At the r2SCAN+rVV10 level, the etch step *MoCl2 + *Cl → MoCl3(g) (the Mo is an adatom, and takes Cl from the terrace) on (110) surface of molybdenum carrying 5.4 Cl per nm² on the terrace (1.12 nm² cell) (remark: a structure isn't fully relaxed) shows an atomic charge of the reacting Cl atom at the transition state from Bader analysis of -0.60 e. At the r2SCAN + a Boltzmann size-effect model level, Ti3B4 [Immm, No. 71] ((011) top surface, current along [100], single crystal with fully diffuse surfaces) (remark: not checked against measurements; its bulk resistivity comes from a calculation that missed its lab check) shows a 295 K resistivity of a square nanowire, 5 nm × 5 nm cross-section of 19.5 μΩ-cm, a 295 K resistivity of a square nanowire, 10 nm × 10 nm cross-section of 14.0 μΩ-cm and a 295 K resistivity of a square nanowire, 20 nm × 20 nm cross-section of 11.1 μΩ-cm. According to r2SCAN + Boltzmann transport with a constant mean free path, Nb5Pt3O [P6_3/mcm, No. 193] (r2SCAN structure) (remark: not checked against measurements) has an orbital contribution to the transverse MR ratio (3-axis avg., B·λ = 100 T·nm) of 5.2 %, an orbital contribution to the transverse MR ratio (3-axis avg., B·λ = 1000 T·nm) of 100 %, a three-axis-averaged longitudinal orbital magnetoresistance at Bλ = 100 T·nm of 2.4 % and a three-axis-averaged longitudinal orbital magnetoresistance at Bλ = 1000 T·nm of 33 %. At the DFT-PBEsol level, 3.5 S/nm² at the interface of two hcp Ru(0001) crystals (listed from the bottom up, close-packed rows parallel) (remark: the same calculation in r2SCAN missed its lab check; an idealized interface; the parted faces rebuild) shows a work of separation along the weakest cleavage plane of 4.66 J m⁻². At the DD-PBE0 on r2SCAN geometries level, a single In interstitial in borosilicate glass containing four B per 15 Si atoms (charge +2, Fermi level at mid-gap, mean over cells' lowest sites) (remark: not checked against measurements; the glass is a bond-switching model) shows a solution energy referenced to the isolated In atom of 0.63 eV. At the rev-vdW-DF2 level, SiH3SiH2SiH2 adspecies on the Si termination of TaSi2(10-12) (remark: some starts fell apart, so it may be short-lived) shows a shortest bond from adsorbate Si to surface Si of 2.31 Å, a minimum bond length from adsorbed-species silicon to surface tantalum of 2.71 Å, a minimum bond length from adsorbed-species hydrogen to surface tantalum of 1.91 Å, a length of the longest Si-H bond within the adsorbed species of 1.74 Å and a d_max(Si-Si) within the adsorbate of 2.37 Å. According to transition-state theory on HSE06-D3(BJ)//r2SCAN+rVV10, the reaction butanal → C4H8O(CH3)* (in which the surface's Si-C bond parts, with what it took from the surface in brackets) on SiOCH model surface of methylated a-SiO2 (2.8 Si-CH3/nm², 1.4 OH/nm²) (1.45 nm² cell, gas at 10 Pa) (remark: r2SCAN+rVV10 missed its lab check on sticking probabilities; one patch of a glass that a learned potential made; the slab may have a lower form; with estimated vibrations) has a log10 of the net rate per site in s⁻¹ at 150 °C, for this reaction in the absence of competing ones of -25.2, a log10 of the net rate per site in s⁻¹ at 250 °C, for this reaction in the absence of competing ones of -20.5, a log10 of the net rate per site in s⁻¹ at 350 °C, for this reaction in the absence of competing ones of -17.4 and a log10 of the net rate per site in s⁻¹ at 450 °C, for this reaction in the absence of competing ones of -15.1. According to rev-vdW-DF2 on r2SCAN+rVV10 geometries, one triplet O2 molecule in SiOCN glass (H atomic fraction 11%, model stoichiometry Si40O40N18C10H14) (at one cell's lowest site, centred 2.77 Å from the nearest atom of the undisturbed glass, closest contact O to H 2.52 Å) (remark: not checked against measurements; the glass is a bond-switching model; the search can miss sites where the gas takes an electron or reacts) has an insertion energy (from the gas phase, negative when bound) of -0.27 eV.